W4C3 [I4/mmm], substitutional P impurity at the C site (P_C) (site 2 of 2), 1 of 15 replaced / r2SCAN / substitutional energy: 1.76 eV
InYSe3 [R3c], neutral vacant Se site (Vac_Se), 30-atom host supercell / PBEsol / calculated largest energy gap near the Fermi level: 0.983 eV / calculated ε(lowest unoccupied) − ε(highest occupied): 0.983 eV